First-principles data

1. V_O at the 180° (110) DW in polar o-phase Hf0.5Zr0.5O2 (Pca2_1), with the tetragonal pattern reversed and the polar layers in register, cations ordered in planes that alternate along c, charge +2, defect at (0.25, 0.75, 0.25) of the non-polar parent's cell, 3-fold O site, one defect per 74 Å² of wall: r2SCAN on r2SCAN+rVV10 geometries (remark: not checked against measurements; uncorrected for its images' field, which can attract the wall) E_bind (defect–wall, positive when attractive) 0.851 eV, unsigned energy difference of the defect between the two domains 0.000 eV
2. Sc_Al at the 180° (10-10) domain wall in wurtzite AlN, IDB*-type zigzag wall, +4% biaxial c-plane strain, defect charge 0, wall area per defect 94 Å²: HSE06 on r2SCAN+rVV10 geometries (remark: not checked against measurements) E_bind (defect–wall, positive when attractive) 0.164 eV, unsigned energy difference of the defect between the two domains 0.000 eV
3. La in place of Hf at the 180° domain wall on (100) in polar orthorhombic (Pca21) Hf0.5Zr0.5O2, with the tetragonal pattern reversed and the polar layers in register, cations ordered in planes that alternate along c, charge -1, defect at (0, 0, 0) of the non-polar parent's cell, one defect per 51 Å² of wall: r2SCAN+rVV10 (remark: not checked against measurements; the wall slides freely from some places; uncorrected for its images' field, which can attract the wall) E_bind (defect–wall, positive when attractive) 0.379 eV